Simulation summary

tetragonal CuIn2PSe2 in I-4m2, at 4 GPa | HSE06 | volume: 23.7 Å³ per atom